Task: estimate the DFT (r2SCAN) result for LaCuAsO [P4/nmm].
Answer: bulk elastic modulus 84 GPa

Task: estimate the DFT (r2SCAN) result for the Ti-Nb compound TiNb3 [Immm].
Answer: bulk elastic modulus 155 GPa

Task: estimate the DFT (r2SCAN) result for Ra3Ac(BO3)3 [R-3].
Answer: bulk elastic modulus 59 GPa

Task: estimate the DFT (r2SCAN) result for RaZnCl2F2 [Cmc21].
Answer: bulk elastic modulus 44 GPa

Q: What does DFT (r2SCAN) give for CsSiBS4 [I-4]?
A: The bulk elastic modulus is 15 GPa.

Q: What does DFT (r2SCAN) give for GaGeCN [P3m1]?
A: The bulk elastic modulus is 192 GPa.

Task: estimate the r2SCAN+rVV10 result for cesium tantalum sulfide (Cs4Ta2S11) [Pca21].
Answer: bulk elastic modulus 19 GPa

Task: estimate the DFT (r2SCAN) result for MgB2C [Amm2].
Answer: bulk elastic modulus 161 GPa

Task: estimate the r2SCAN+rVV10 result for KTlIn2TeSe3 [C2/c].
Answer: bulk elastic modulus 20 GPa

Task: estimate the DFT (r2SCAN) result for Li2GeV2O8 [P-4].
Answer: bulk elastic modulus 31 GPa

Q: What does DFT (r2SCAN) give for barium aluminum niobium oxide (Ba4AlNbO8) [Cmmm]?
A: The bulk elastic modulus is 110 GPa.

Task: estimate the DFT (r2SCAN) result for hafnium tantalum carbide (HfTa13C7) [P3].
Answer: bulk elastic modulus 265 GPa

Q: What does DFT (PBEsol) give for strontium calcium aluminum silicide (SrCaAlSi2) [Pnma]?
A: The bulk elastic modulus is 58 GPa.

Task: estimate the r2SCAN+rVV10 result for the Au-Bi compound Au2Bi3 [P63/mmc].
Answer: bulk elastic modulus 81 GPa

Task: estimate the r2SCAN+U result for Cm7Mo7O30 [R-3].
Answer: bulk elastic modulus 136 GPa

Q: What does DFT (r2SCAN) give for B4AsP3 [I-42m]?
A: The bulk elastic modulus is 162 GPa.

Task: estimate the r2SCAN+U result for manganese pyroantimonate [P31].
Answer: bulk elastic modulus 132 GPa

Task: estimate the DFT (r2SCAN) result for 1T-rhodium ditelluride [P-3m1].
Answer: bulk elastic modulus 48 GPa

Task: estimate the r2SCAN+U result for sodium iron rhodium oxide (Na2FeRhO4) [P2/m].
Answer: bulk elastic modulus 130 GPa

Q: What does r2SCAN+rVV10 give for bismuth arsenide [R3m]?
A: The bulk elastic modulus is 46 GPa.

Q: What does r2SCAN+rVV10 give for Tl5SrTiNbSe8 [Pc]?
A: The bulk elastic modulus is 21 GPa.

Task: estimate the DFT (r2SCAN) result for silver zinc gallium oxide (AgZn2GaO4) [I-42m].
Answer: bulk elastic modulus 135 GPa

Q: What does DFT (r2SCAN) give for scandium titanium niobium boride (ScTiNbB6) [P-6m2]?
A: The bulk elastic modulus is 252 GPa.

Task: estimate the r2SCAN+rVV10 result for nickel zirconium sulfide (Ni2Zr3S6) [R3].
Answer: bulk elastic modulus 94 GPa